Calculated properties

Calculations on a Sr substitutional on Ga in GaAs with DD-RSH-CAM yield a ZPL energy for electron capture by the 0 charge state of 0.97 eV, a relaxation energy for electron capture in charge state 0 of 0.41 eV, an average phonon energy for electron capture in charge state 0 of 17 meV, a HR factor S, lower limit (e⁻ capture, charge state 0) of 23.8, a classical NMP barrier (e⁻ capture, initial charge state 0) of 0.19 eV and an Eem (radiative e⁻ capture, initial charge 0) of 0.56 eV.

Calculations on Zr vacancy in Hf3ZrS8 in R-3m with r2SCAN+rVV10 with HSE06 band edges yield a ZPL energy for electron capture by the -1 charge state of 0.90 eV, a relaxation energy for electron capture in charge state -1 of 0.37 eV, an average phonon energy for electron capture in charge state -1 of 29 meV, a HR factor S, lower limit (e⁻ capture, charge state -1) of 12.8, a classical NMP barrier (e⁻ capture, initial charge state -1) of 0.19 eV and an Eem (radiative e⁻ capture, initial charge -1) of 0.53 eV.

With r²SCAN, we obtain for the (11-20) surface of Mg2ScNbO6 in R3 (ending in O over 2 O, from the bulk band edges) an E_vac − E_VBM of 7.35 eV.

With r²SCAN, we obtain for a (111)-oriented Heusler ScCu2In surface (Cu-terminated, with In beneath) a WF of 4.12 eV.

With r²SCAN, we obtain for a dilute solid solution of scandium in ZrGe2 in #63 (remark: it replaces Zr; with a chemical potential of -1.88 eV for the replaced atom) an enthalpy of dissolution of the solute from its elemental form of -1.97 eV.

Calculations on Ga vacancy in Ga4Sb3As in P-43m with r2SCAN+rVV10 with HSE06 band edges (remark: further charges may be stable) yield a number of unpaired electrons (q = -1) of 0.00 and a number of unpaired electrons (q = -2) of 1.

Calculations on a (01-18)-oriented CaAl2O(BO3)2 surface in #167 (O-terminated, with Al, O and O beneath, from the bulk band edges) with HSE06 yield an E_vac − E_VBM of 8.46 eV.

Calculations on a complex of a Ba substitutional on Hf and an O vacancy in monoclinic HfO2 with HSE06 (remark: shallow levels aren't counted) yield a lowest stable charge state of -3 e.

With DD-RSH-CAM, we obtain for an O vacancy in In(NO3)3 in #9 (remark: further charges may be stable) a donor level (+1/0) above Ev of 3.20 eV and a donor level (+1/0) below Ec of 5.91 eV.

Calculations on a (010)-oriented MgZn2S3 surface in #36 (MgZn2S3-terminated, with MgZn2S3 beneath) with r²SCAN yield a displacement of surface sulfur atoms away from the middle of the slab of 0.13 angstrom, a displacement of surface magnesium atoms away from the middle of the slab of -0.41 angstrom and a displacement of surface zinc atoms away from the middle of the slab of -0.54 angstrom.

Calculations on a Zr self-interstitial in ZrOS in #198 with HSE06 yield a transition level (+4/+3) above Ev of 0.97 eV, a transition level (+4/+3) below Ec of 2.57 eV, a triple donor level (+3/+2) above Ev of 1.74 eV, a triple donor level (+3/+2) below Ec of 1.80 eV, a double donor level (+2/+1) above Ev of 2.64 eV and a double donor level (+2/+1) below Ec of 0.90 eV.

Calculations on Li on the Ca site in LiCaYBr6 in #163 with r2SCAN+rVV10 with HSE06 band edges (remark: further charges may be stable) yield an acceptor level (0/-1) above Ev of 1.14 eV and an acceptor level (0/-1) below Ec of 4.08 eV.

With r2SCAN+rVV10, we obtain for a (11-1)-oriented SrGeS3 surface in #12 (S-terminated, with S and GeS beneath, from the bulk band edges) an E_vac − E_CBM of 3.82 eV.

With r2SCAN with HSE06 band edges, we obtain for H at an interstitial site in Cu3Ga3SiSe8 in #81 (in the growth regime where the defect forms most readily) an E_f(q = +1, EF = E_VBM) of 0.79 eV and an E_f(q = -1, EF = E_VBM) of 3.04 eV.

With r2SCAN with HSE06 band edges, we obtain for a Si substitutional on P in BaGe2P2 in #105 (in the growth regime where the defect forms most readily) an E_f(q = 0, EF = E_VBM) of 1.87 eV and an E_f(q = -1, EF = E_VBM) of 2.43 eV.

With r2SCAN+rVV10, we obtain for a (001)-oriented Ga4GeSb2Te surface in #121 (terminated by half a plane of Ga, with GeTe beneath, from the bulk band edges) an E_vac − E_CBM of 4.00 eV.